Computed values

Co<sub>3</sub>Si<sub>2</sub> (No. 187), (11-20) facet, film 3.8 angstroms in thickness; DFT-PBEsol; work function φ 4.9 eV
L10 NiPt, (101) facet, film 13.0 angstroms in thickness; DFT-r2SCAN; total magnetic moment per atom 0.7 μ_B/atom
MgZnSi2O6 (R3); SevenNet-0 (machine-learned potential); atomic volume 9 Å3/atom
Ta<sub>2</sub>MoCo (No. 225), (110) facet, film 4.5 angstroms in thickness; rev-vdW-DF2 (remark: doubtful: it includes the strain energy of another functional's geometry); specific surface energy 2.7 J/m2
Cu<sub>2</sub>As (No. 129), neutral nitrogen interstitial (N<sub>i</sub>), supercell of 24 atoms, under copper-rich conditions; DFT-PBE (remark: doubtful: it includes the strain energy of another functional's geometry); formation enthalpy 3.0 eV
Ge<sub>2</sub>SiN<sub>4</sub> (No. 122), bismuth replacing germanium (Bi<sub>Ge</sub>), site fraction 1/8; MS2; total magnetic moment per cell 1 μ_B; largest single-site spin moment (m<sub>max</sub>) 0.165 μ_B
K6MnO4 (P63mc), neutral O vacancy (8-fold site), 44-atom cell; DFT-HSE06; total magnetic moment per cell 20 μ_B; largest single-site spin moment (m<sub>max</sub>) 3.914 μ_B
phenacite-type Ge<sub>3</sub>N<sub>4</sub>; MACE-MPA-0+D3(BJ) (machine-learned potential); heat of formation -0.2 eV per atom [observed: Ge3N4 (phase not stated): formation enthalpy -63 kJ/mol]
ordered In<sub>2</sub>S<sub>2.5</sub>Se<sub>0.5</sub> (No. 5), (100) facet, film 19.5 angstroms in thickness; SevenNet-l3i5 (machine-learned potential); specific surface energy 0.3 J/m2
HfGe2 (Cmcm), (001) surface, 7.5 Å film; DFT-PBEsol; specific surface energy 1.4 J/m2
InGa3As4 (Cm), (010) surface, 4.1 Å film; revTPSS; electron affinity 3.6 eV
TiNb<sub>3</sub>C<sub>2</sub>N<sub>2</sub> (No. 187), neutral nitrogen monovacancy (V<sub>N</sub>), pure-element reservoirs, 32-atom supercell; DFT-r2SCAN; formation enthalpy 2.5 eV
Cu4OSe (P-43m); r2SCAN+rVV10 (remark: without LO-TO splitting); highest Γ-point phonon frequency 607 cm⁻¹
Ta<sub>3</sub>N<sub>5</sub> (No. 63), (001) facet, film 15.5 angstroms in thickness; PW91; electron affinity 3.5 eV
ScGeSbTe4 (R3m), neutral Te vacancy (next to 3 Sb and 3 Sc), 28-atom cell; r2SCAN+rVV10 (remark: doubtful); average DOS within approximately ±0.4 eV of the Fermi level 0.239 states/eV per atom
ordered W<sub>0.5</sub>Mo<sub>0.5</sub>Se<sub>2</sub> (No. 6), nanosheet, 2-layer; PBE+D3(BJ) (remark: doubtful); ionisation energy 5.0 eV
rutile-type ZrO<sub>2</sub>, (100) facet, film 9.8 angstroms in thickness; DFT-r2SCAN; electron affinity 3.5 eV [observed: ZrO2 (phase not stated): electron affinity 2.5 eV]
Hf<sub>5</sub>C<sub>2</sub>N<sub>3</sub> (No. 12), sulfur replacing carbon (S<sub>C</sub>), site fraction 1/6; DFT-PBEsol; substitution energy 0.2 eV
Si2CSn (Pmn21); DFT-PBE; D<sub>calc</sub> 4.267 g/cm³; mean distance to the closest neighbouring atom 2.086 Å; a-axis lattice constant 3.723 Å; unit-cell parameter b 7.408 Å; cell parameter along the c axis 5.275 Å; mean separation ⟨d⟩ between tin and its 3 closest neighbors 2.246 Å
rock-salt TbSe (Fm-3m), (110) surface, 4.1 Å film; DFT-PBEsol; work function φ 2.8 eV
rhombohedral CrCl<sub>3</sub>, nanosheet, 2-layer; optB88-vdW; total magnetic moment per atom 0.8 μ_B/atom
ZnSiP<sub>2</sub> (No. 156), (11-20) facet, film 7.6 angstroms in thickness; DFT-PBE; specific surface energy 0.5 J/m2
wurtzite MgTe, gallium replacing magnesium (Ga<sub>Mg</sub>), site fraction 1/18; DFT-HSE06; calculated largest eigenvalue gap in the neighborhood of the Fermi level 1.498 eV; calculated electronic gap between occupied and empty levels 0.265 eV; largest single-site spin moment (m<sub>max</sub>) 0.236 μ_B [observed: undoped MgTe (β, wurtzite, P63mc): band gap 3.49 eV (direct)]
wurtzite GaN, tungsten replacing gallium (W<sub>Ga</sub>), 1-in-18 doping, with +0.75% equibiaxial strain parallel to (0001); DFT-PBE (remark: doubtful: the moment doesn't fit the electron count, so bands are partly filled on this k-mesh); calculated largest eigenvalue gap in the neighborhood of the Fermi level 1.741 eV; calculated electronic gap between occupied and empty levels 0.000 eV [observed: undoped GaN (hexagonal, P63mc): band gap 3.4 eV]
WMoC (No. 18); r2SCAN+SOC (remark: doubtful: the average over energy may be far from the value at the Fermi level itself, and can even change the other way); average DOS within approximately ±0.4 eV of the Fermi level 0.502 states/eV per atom
ordered BaSe<sub>0.25</sub>S<sub>0.75</sub> (No. 221); PET-OMat-S (machine-learned potential); compression modulus 40 GPa
GaAlNP (No. 156), (11-20) facet, film 8.7 angstroms in thickness; r2SCAN+D3(BJ); ionisation energy 5.2 eV
B<sub>2</sub>Al<sub>3</sub>P<sub>4</sub>As (No. 160), silicon replacing phosphorus (Si<sub>P</sub>) (site 2 of 4), site fraction 1/16; DFT-r2SCAN; a-axis lattice constant 3.620 Å; cell parameter along the c axis 46.02 Å; average nearest-neighbor distance at the 4-coordinate dopant site 2.239 Å; relative change in mean atomic volume -0.162 %
Al5P3As2 (I-4m2), neutral As vacancy, 50-atom cell; DFT-r2SCAN; mean outward NN displacement Δr around the defect -0.269 Å; largest atomic shift in the host crystal 0.379 Å
EuAg<sub>4</sub>Au (No. 65); MACE-MPA-0 (machine-learned potential); polycrystalline transverse sound velocity 1.621 km/s; Debye temperature from elastic wave velocities 193.0 K
WMo2SnTe8 (Pm), P substituting for Te (site 8 of 8), 1 in 16; PBE+D3(BJ); substitution energy 0.3 eV
CuAl<sub>3</sub> (No. 12), tin replacing aluminum (Sn<sub>Al</sub>) (next to 9 Al and 3 Cu), site fraction 1/27; SCAN (remark: doubtful: it includes the strain energy of another functional's geometry); substitution energy 0.8 eV